DFT results

Crystal  Symmetry  Method  Mean nearest-neighbour (NN) distance of chlorine for a coordination number of 2 [Å]
monoclinic PdCl2 (palladium dichloride)  C2/c  rev-vdW-DF2  2.327